{"formula": "Zr2Pd2AlBi", "sg": "I-42d", "xc": "HSE06+SOC", "Seebeck tensor component S_aa at 600 K without doping [uV/K]": -304, "Seebeck tensor component S_aa at 900 K without doping [uV/K]": -230, "undoped thermopower at 600 K with ∇T along c [uV/K]": -300, "undoped thermopower at 900 K with ∇T along c [uV/K]": -261}
{"formula": "orthorhombic trinickel boride", "sg": "Pnma", "xc": "DFT (r2SCAN)", "percentage change in lattice constant a for a volume change of 1%": 0.33, "Δb/b (%) per 1% ΔV/V": 0.34, "linear strain along c (%) per 1% increase in volume": 0.33}
{"formula": "orthorhombic dilithium sulfide", "sg": "Pnma", "xc": "DFT (r2SCAN)", "specific heat c_v at 298 K [J g⁻¹ K⁻¹]": 1.38}
{"formula": "Cd5TeS4", "sg": "R3m", "xc": "r2SCAN+rVV10", "average on-site force constant of Cd [N/m]": 92, "average on-site force constant of Te [N/m]": 127, "average on-site force constant of S [N/m]": 118}
{"formula": "Ba6AsP3", "sg": "R3", "case": "electrons", "xc": "HSE06+SOC", "thermopower S with 1e+18 carriers/cm³ at 600 K [uV/K]": -424, "thermopower S with 1e+19 carriers/cm³ at 600 K [uV/K]": -232, "thermopower S with 1e+20 carriers/cm³ at 600 K [uV/K]": -83}
{"formula": "rhombohedral sodium yttrium sulfide", "sg": "R-3m", "xc": "DFT (r2SCAN)", "average on-site force constant of Na [N/m]": 32, "average on-site force constant of Y [N/m]": 142, "average on-site force constant of S [N/m]": 100}
{"formula": "orthorhombic GeNF", "sg": "Cmc2_1", "xc": "r2SCAN and r2SCAN+rVV10", "max. EO coefficient r_ij [pm/V]": 3.31, "maximum electro-optic figure of merit n³r [pm/V]": 23.6, "highest n³r normalized by the relative permittivity in the field direction [pm/V]": 2.96}
{"formula": "La2TeS2", "sg": "P-3m1", "case": "holes", "xc": "HSE06+SOC", "thermopower S with 1e+18 carriers/cm³ at 900 K [uV/K]": 699, "thermopower S with 1e+19 carriers/cm³ at 900 K [uV/K]": 501, "thermopower S with 1e+20 carriers/cm³ at 900 K [uV/K]": 310, "thermopower S with 1e+21 carriers/cm³ at 900 K [uV/K]": 143}
{"formula": "tetragonal MnPr2BaS5", "sg": "I4/mcm", "case": "T/K = 300", "xc": "DFT (r2SCAN)", "intragrain lattice thermal conductivity along a for a grain size of 100 nm [W m⁻¹ K⁻¹]": 1.1, "intragranular κ_lat along the b axis (grain size 100 nm) [W m⁻¹ K⁻¹]": 1.1, "c-axis lattice thermal conductivity of a single 100 nm grain [W m⁻¹ K⁻¹]": 0.94}
{"formula": "orthorhombic MnMg2Se3", "sg": "Imm2", "xc": "r2SCAN+rVV10 and HSE06", "C11 [GPa]": 78.6, "C12 [GPa]": 31.7, "C13 [GPa]": 46.0, "C22 [GPa]": 78.8, "C23 [GPa]": 46.5, "C33 [GPa]": 64.6}
{"formula": "BaGaAlS4", "sg": "P4/nbm", "case": "at 300 K", "xc": "r2SCAN+rVV10", "median heat-carrier speed in the least thermally conductive direction [km/s]": 1.6, "median lifetime of phonons carrying heat along the worst-conducting direction [ps]": 17}
{"formula": "rhombohedral BaZnSe2O8", "sg": "R-3", "xc": "DFT (r2SCAN)", "static dielectric constant ε_0": 9.3}
{"formula": "orthorhombic indium dichloride", "sg": "Pnna", "xc": "r2SCAN+rVV10", "F_vib(50 K) [meV/atom]": 21, "F_vib(100 K) [meV/atom]": 12, "F_vib(200 K) [meV/atom]": -20, "F_vib(298 K) [meV/atom]": -63, "F_vib(600 K) [meV/atom]": -238, "F_vib(1000 K) [meV/atom]": -529}
{"formula": "orthorhombic EuCsSiS4", "sg": "P2_12_12_1", "xc": "r2SCAN+rVV10", "Si rms displacement from equilibrium along a, ⟨u_a²⟩^(1/2), at 298 K [Å]": 0.103, "u_rms(Si) along b at 298 K [Å]": 0.104, "u_rms of Si along c at 298 K [Å]": 0.111, "S rms displacement from equilibrium along a, ⟨u_a²⟩^(1/2), at 298 K [Å]": 0.119, "u_rms(S) along b at 298 K [Å]": 0.120, "u_rms of S along c at 298 K [Å]": 0.121}
{"formula": "cubic silver metaantimonate", "sg": "Fd-3m", "case": "O 1s core level", "xc": "hybrid DFT (HSE06)", "E_B referred to the valence-band maximum (VBM) [eV]": 527.32}
{"formula": "monoclinic Sm2C3N6", "sg": "C2/m", "case": "electrons", "xc": "r2SCAN+SOC", "thermopower S with 1e+18 carriers/cm³ at 300 K [uV/K]": -595, "thermopower S with 1e+19 carriers/cm³ at 300 K [uV/K]": -397, "thermopower S with 1e+20 carriers/cm³ at 300 K [uV/K]": -204, "thermopower S with 1e+21 carriers/cm³ at 300 K [uV/K]": -40}